Crystal; System; Method; Remark; r_min(Mg–O) measured from the solute [Å]; q_Bader of the Mg solute [e]; V_Voronoi of the Mg solute [Å³]
interfacial Mg in the Cu(111)/SiO2(0001) coincidence interface (crystalline SiO2, α-quartz structure, O-terminated); most stable site, one solute atom per 0.66 nm², matched at 4:1 surface cells, rotated by 0°, SiO2 strained by 2.8% and 2.8%; DFT (r2SCAN); an idealized interface, with no sites tried inside the SiO2; 1.88; 1.74; 12.4